Simulation summary

| Compound | Symmetry | Case | Theory | Remark | Result |
|---|---|---|---|---|---|
| Cr3B4 | Immm, no. 71 | under biaxial strain of +2% in the (001) plane | LDA | - | density of states within about 0.2 eV of the Fermi energy 0.684 states/eV per atom; strain-induced change in total energy 12.98 meV per atom; mean in-plane stress σ∥ (positive = tensile) 13.00 GPa |
| CdAg3 | I4/mmm, no. 139 | - | LDA | - | density of states within about 0.2 eV of the Fermi energy 0.262 states/eV per atom; average Fermi velocity 14.00 10⁵ m/s |
| PdNi2Sn | Fm-3m, no. 225 | - | r2SCAN+rVV10 | - | density of states within about 0.2 eV of the Fermi energy 0.558 states/eV per atom; average Fermi velocity 6.051 10⁵ m/s |
| SnHgSeTe | Pmm2, no. 25 | uniaxial [001] strain of -1% | WC | - | density of states within about 0.2 eV of the Fermi energy 0.210 states/eV per atom; average Fermi velocity 6.686 10⁵ m/s |
| ordered Ta0.5Nb0.5Si | Immm, no. 71 | - | optB88-vdW | - | density of states within about 0.2 eV of the Fermi energy 0.480 states/eV per atom; average Fermi velocity 7.435 10⁵ m/s |
| Hf2Zr2C3N | R-3m, no. 166 | under biaxial strain of +1.2% in the (0001) plane | PBEsol | - | density of states within about 0.2 eV of the Fermi energy 0.165 states/eV per atom; strain-induced change in total energy 5.690 meV per atom; mean in-plane stress σ∥ (positive = tensile) 6.311 GPa |
| Sr2BiTaO6 | P4/mmm, no. 123 | - | r2SCAN | - | density of states within about 0.2 eV of the Fermi energy 0.087 states/eV per atom |
| YNi2Si2 | I4/mmm, no. 139 | - | revTPSS | - | density of states within about 0.2 eV of the Fermi energy 0.611 states/eV per atom |
| LaPd2Ge2 | I4/mmm, no. 139 | - | PBE | - | density of states within about 0.2 eV of the Fermi energy 0.547 states/eV per atom |
| TaTi3Si2Ge2 | Pmmm | +3% uniaxial strain along [010] | r2SCAN | - | density of states within about 0.2 eV of the Fermi energy 0.535 states/eV per atom; strain-induced change in total energy 5.218 meV per atom; uniaxial normal stress (compression negative) 3.674 GPa |
| CoNiTe2 | P-3m1, no. 164 | pressurized to 10 GPa | PBE | - | density of states within about 0.2 eV of the Fermi energy 0.695 states/eV per atom; average Fermi velocity 3.614 10⁵ m/s |
| Ge2SiC | P-6m2, no. 187 | - | rev-vdW-DF2 | doubtful | density of states within about 0.2 eV of the Fermi energy 0.185 states/eV per atom |
| VReS3Te | P3m1, no. 156 | - | vdW-DF-cx | - | density of states within about 0.2 eV of the Fermi energy 0.730 states/eV per atom; spin polarisation near the Fermi level -24.59 %; largest atomic spin magnetic moment 0.596 Bohr magnetons |
| LuPtSn | P-62m, no. 189 | under biaxial strain of +3% in the (0001) plane | SCAN | - | density of states within about 0.2 eV of the Fermi energy 0.284 states/eV per atom |
| Ni3Au3Sn2 | Amm2, no. 38 | lattice parameters set to Ni3Cu3Sn2 values | r2SCAN | - | density of states within about 0.2 eV of the Fermi energy 0.454 states/eV per atom |
| NbSSe | R3m | on the lattice of MoSSe | r2SCAN | - | density of states within about 0.2 eV of the Fermi energy 0.814 states/eV per atom; average Fermi velocity 2.505 10⁵ m/s |
| Co3Pd | P-6m2, no. 187 | - | r2SCAN | - | density of states within about 0.2 eV of the Fermi energy 0.782 states/eV per atom; average Fermi velocity 3.624 10⁵ m/s; spin polarisation near the Fermi level -66.18 %; largest atomic spin magnetic moment 1.931 Bohr magnetons |
| BaSrRu2O6 | P4/mmm | - | PBE | - | density of states within about 0.2 eV of the Fermi energy 0.473 states/eV per atom; spin polarisation near the Fermi level -2.16 %; largest atomic spin magnetic moment 1.280 Bohr magnetons |
| LiNi3Cu3Sn | Amm2, no. 38 | - | MS2 | - | density of states within about 0.2 eV of the Fermi energy 0.505 states/eV per atom |
| AuCu2Sn | Pmmn, no. 59 | +3.38% shear, axes [001] and [010] | LDA | - | density of states within about 0.2 eV of the Fermi energy 0.263 states/eV per atom |
| PdCuAuSn | Pmm2 | -3.6% biaxial strain in the (100) plane | PBEsol | - | density of states within about 0.2 eV of the Fermi energy 0.348 states/eV per atom; strain-induced change in total energy 23.78 meV per atom; mean in-plane stress σ∥ (positive = tensile) -7.213 GPa |
| WC-type niobium nitride | - | under biaxial strain of -2.4% in the (0001) plane | PBE | - | density of states within about 0.2 eV of the Fermi energy 0.098 states/eV per atom; strain-induced change in total energy 30.51 meV per atom; mean in-plane stress σ∥ (positive = tensile) -19.14 GPa |
| CoPdGe2 | Pmn21, no. 31 | - | PBE | - | density of states within about 0.2 eV of the Fermi energy 0.369 states/eV per atom |
| ordered WGe0.5Si1.5 | Amm2, no. 38 | under biaxial strain of +1.6% in the (001) plane | PW91 | doubtful | density of states within about 0.2 eV of the Fermi energy 0.115 states/eV per atom |